First-principles data

According to HSE12, orthorhombic PbPt₆Ta (Amm2) (ε_biax = -0.5% in the (100) plane) has a density of states N(E) averaged over approximately EF ± 0.4 eV of 0.324 states/eV per atom.